formula; symmetry; case; functional; result
In5P2Bi2Sb; C2; (001) plane strained biaxially by -0.75%; r2SCAN; "d_max from Sb to its first coordination shell 2.850 Å; out-of-plane strain ε⊥ for the (001) orientation 0.659 %"
Hg2SnGeSb3P; P1; -; PBEsol; d_max from Sb to its first coordination shell 2.850 Å
Bi3SbS3; P21/m; -1% biaxial strain in the (100) plane; r2SCAN; "d_max from Sb to its first coordination shell 3.365 Å; out-of-plane strain ε⊥ for the (100) orientation 0.802 %"
Al5P2AsSb2; Imm2; P = 3 GPa; HSE06; "d_max from Sb to its first coordination shell 2.583 Å; (V − V0)/V0 -3.781 %"
NaSbO3; Cmcm; [010] axis strained uniaxially by +1%; r2SCAN; "d_max from Sb to its first coordination shell 1.988 Å; avg. transverse strain εT -0.195 %"
Au6InSb; Pmm2; [100] axis strained uniaxially by -1.5%; r2SCAN; d_max from Sb to its first coordination shell 3.075 Å
In5PSb4; Cmmm; P = 3 GPa; r2SCAN; "d_max from Sb to its first coordination shell 3.597 Å; (V − V0)/V0 -6.785 %"
AuSi4Sb2; C2/m; (001) plane strained biaxially by +1%; r2SCAN; "d_max from Sb to its first coordination shell 3.053 Å; out-of-plane strain ε⊥ for the (001) orientation -0.546 %"
RuSb; Pnma; +1.6% biaxial strain in the (010) plane; r2SCAN; "d_max from Sb to its first coordination shell 2.738 Å; out-of-plane strain ε⊥ for the (010) orientation -2.778 %"
AgSbS16F6; C2/c; P = 1 GPa; r2SCAN+D3(BJ); "d_max from Sb to its first coordination shell 1.902 Å; (V − V0)/V0 -5.832 %"
Pb4Sb6S13; P1; P = 1.5 GPa; r2SCAN+rVV10; "d_max from Sb to its first coordination shell 3.364 Å; (V − V0)/V0 -3.751 %"
Y4BiSb3; Cmmm; P = 4 GPa; r2SCAN; "d_max from Sb to its first coordination shell 3.061 Å; (V − V0)/V0 -5.604 %"